Calculated properties

MS-B86bl gives a neutral Pd-on-In antisite (8-fold site) in In$_{3}$MgPd$_{4}$ (space group I4/mmm, tetragonal) (32 atoms/cell) a density of states within about 0.4 eV of the Fermi level of 0.371 states/eV per atom.
r2SCAN gives Co$_{6}$P$_{6}$TiZr$_{2}$ (space group Fmmm, orthorhombic) a density of states within about 0.4 eV of the Fermi level of 0.394 states/eV per atom, a spin polarisation near the Fermi level of -4.10 %, a largest spin moment on one atom of 0.683 μB and an energy of mixing from ZrCo2P2 and TiCo2P2 in the I4/mmm structure of 4.134 meV/atom.
HSE06 predicts that a substitutional Ni impurity at the Mg site in MgNY$_{2}$ (space group P6$_{3}$/mmc, hexagonal) (1 out of 8) has a density of states within about 0.4 eV of the Fermi level of 0.666 states/eV per atom.
optB88-vdW predicts that Nb substituting for Ta in ZrTaSe2Te2 (space group P-3m1) (8.33% Nb) (remark: doubtful: the cells may differ in a second way, such as a distortion that only some of them made, so their differences needn't come from the stated change) has a density of states within about 0.4 eV of the Fermi level of 0.393 states/eV per atom.
r2SCAN predicts that AgAu$_{5}$Pd$_{2}$ (space group Pbam, orthorhombic) has a density of states within about 0.4 eV of the Fermi level of 0.317 states/eV per atom.
PBEsol gives a neutral Ge monovacancy in ordered Sn$_{0.125}$Ge$_{0.125}$Si$_{0.75}$ (space group P3m1, trigonal) (32 atoms/cell) a density of states within about 0.4 eV of the Fermi level of 0.178 states/eV per atom.
HSE06 gives a neutral Ta interstitial in Ti5TaC5 (space group P-1) (33-atom cell) a density of states within about 0.4 eV of the Fermi level of 0.234 states/eV per atom.
r²SCAN+SOC predicts that Sn substituting for Ti (site 2 of 2) in Zr2Ti4NbN7 (space group R-3m) (25% Sn) has a density of states within about 0.4 eV of the Fermi level of 0.293 states/eV per atom.
PBEsol gives a substitutional In impurity at the Ge site in Al$_{4}$CoGe$_{2}$Sc$_{2}$ (space group I4/mmm, tetragonal) (1 out of 8) a density of states within about 0.4 eV of the Fermi level of 0.321 states/eV per atom.
PBEsol gives GaGe$_{4}$Ni$_{2}$Sc$_{4}$ (space group C2/m, monoclinic) a density of states within about 0.4 eV of the Fermi level of 0.473 states/eV per atom, a shear modulus (Hill average) of 65.28 GPa, a Young's modulus (Hill average) of 164.2 GPa, a Poisson's ratio (Hill average) of 0.258, a longitudinal speed of sound in a polycrystal of 5.739 km/s and a transverse speed of sound in a polycrystal of 3.279 km/s.
LDA gives Au$_{6}$BaCaMg$_{4}$ (space group I4/mmm, tetragonal) a density of states within about 0.4 eV of the Fermi level of 0.409 states/eV per atom.
r2SCAN gives a neutral Ta-on-Ge antisite (next to 1 Ge, 3 Hf and 5 Ta) in Hf2Ta3Ge4 (space group P21/c) (36-atom cell) a density of states within about 0.4 eV of the Fermi level of 0.347 states/eV per atom.
PBEsol predicts that Hf$_{3}$N$_{4}$TiZr$_{8}$ (space group C2/m, monoclinic) has a density of states within about 0.4 eV of the Fermi level of 0.622 states/eV per atom and an energy of mixing from HfZr2N and TiZr2N in the Immm structure of 7.517 meV/atom.
r²SCAN-L predicts that Zr substituting for Ta (site 2 of 3) in TiTa5Al2C4 (space group P-3m1) (1 in 20) has a density of states within about 0.4 eV of the Fermi level of 0.277 states/eV per atom.
PBEsol gives BaIn$_{4}$Zn (space group P2$_{1}$/m, monoclinic) a density of states within about 0.4 eV of the Fermi level of 0.401 states/eV per atom.
LDA gives RuRh4Pt7 (space group P-3m1) a density of states within about 0.4 eV of the Fermi level of 1.455 states/eV per atom.
LDA predicts that a substitutional Cd impurity at the Ga site in Ga$_{6}$NTa$_{10}$ (space group P$\bar{3}$1m, trigonal) (1 out of 12) (remark: doubtful: the average over energy may be far from the value at the Fermi level itself, and can even change the other way) has a density of states within about 0.4 eV of the Fermi level of 0.447 states/eV per atom.
r²SCAN+SOC predicts that PtNi2Sn4 (space group R-3m) has a density of states within about 0.4 eV of the Fermi level of 0.342 states/eV per atom.
PBEsol gives a substitutional Te impurity at the S site (next to 3 Hf and 3 Sc) in C$_{2}$HfS$_{2}$Sc$_{3}$ (space group P3m1, trigonal) (1 out of 8) a density of states within about 0.4 eV of the Fermi level of 0.275 states/eV per atom.
OFR2 predicts that Ag$_{3}$Al$_{4}$GaLa$_{2}$ (space group P$\bar{4}$m2, tetragonal) has a density of states within about 0.4 eV of the Fermi level of 0.467 states/eV per atom.
optB88-vdW predicts that Fe substituting for Ni in YbNi2B2C (space group I4/mmm) (25% Fe) has a density of states within about 0.4 eV of the Fermi level of 0.538 states/eV per atom.
PBEsol predicts that IrLa$_{2}$ (space group P$\bar{3}$m1, trigonal) has a density of states within about 0.4 eV of the Fermi level of 0.866 states/eV per atom.
HSE06 predicts that Mg$_{7}$Sc (space group I4/mmm, tetragonal) has a density of states within about 0.4 eV of the Fermi level of 0.439 states/eV per atom.
N12 gives a neutral Ti monovacancy in CuMoTi$_{2}$ (space group Fm$\bar{3}$m, cubic) (32 atoms/cell) a density of states within about 0.4 eV of the Fermi level of 0.841 states/eV per atom.